DFT results

compound	case	functional	remark	result
β-Si3N4(0001) slab capped with 6.0 NH2/nm² and 6.0 NH/nm²	etch step (*N)2(*NH)SiH + H2O(g) → (*N)2SiH(OH)···*NH2 (H2O adding across the Si-N back bond (to *NH)), 1.50 nm² surface cell	HSE06-D3(BJ)//r2SCAN+rVV10 with a CCSD(T) cluster correction	r2SCAN+rVV10 missed its lab check on barriers	activation barrier (from the adsorbed state) 1.77 eV; transition-state energy (relative to the separated reactants) 1.36 eV; reverse barrier 0.83 eV
otherwise H-covered Si(001)-2×1 with rebonded SB steps	reaction PH3(g) → PH2* + H* (dissociative adsorption) at the two atoms of the upper terrace's last dimer (bare Si and bare Si), 4.73 nm² cell	r2SCAN+rVV10	this method missed its lab check on barriers	activation barrier (from the adsorbed state) 0.55 eV; transition-state energy (relative to the separated reactants) -0.38 eV; reverse barrier 1.97 eV
Ru(0001), with a quarter layer of O in hcp hollows (2×2)	etch step HBr(g) → Br (on 1 Ru) + H (on 1 O) (HBr splitting its H-Br bond, starting over Ru and O), 1.01 nm² cell	r2SCAN+rVV10	not checked against measurements; no saddle was found	activation barrier (from the start of the path) 0.00 eV
H-terminated Si0.5Ge0.5(100)-(2×1) surface with one H per dimer atom	etch step (*Ge)2(*GeH)SiH + Cl2(g) → (*Ge)2SiHCl + *GeHCl (Cl2 breaking the Si-Ge dimer bond), 1.22 nm² cell, Si site starting with one 1.49 Å bond to H and 2.38, 2.39 and 2.44 Å bonds to Ge	HSE06-D3(BJ)//r2SCAN+rVV10 with a ωB97M-V cluster correction	r2SCAN+rVV10 missed its lab check on barriers; a lower path may exist; one random arrangement of the alloy	activation barrier (from the adsorbed state) 0.78 eV; transition-state energy (relative to the separated reactants) 0.62 eV; reverse barrier 3.90 eV; overall barrier (largest rise from any state to a later one) 0.78 eV